Simulation summary

Task: estimate the r²SCAN result for In4GaScN6 in Pmm2.
Answer: lattice constant a 3.462 Å, b 10.42 Å, lattice constant c 4.888 Å, ρ_calc 6.197 g/cc and average distance from each atom to its closest neighbor 2.074 Å